* monoclinic Al5Cu3Ru2 (C2/m): r2SCAN density of states within about 0.2 eV of the Fermi level 0.365 states/eV per atom
* CoSi2, (111) film, about 12 Å thick, with Ti for the outermost Si: PBE (remark: doubtful) density of states within about 0.2 eV of the Fermi level 0.791 states/eV per atom
* hexagonal NZr (P63/mmc), (10-10) face, 5.5 Å thick film: WC density of states within about 0.2 eV of the Fermi level 0.231 states/eV per atom
* tetragonal CoNiSi4 (P4/mmm): PBE density of states within about 0.2 eV of the Fermi level 0.179 states/eV per atom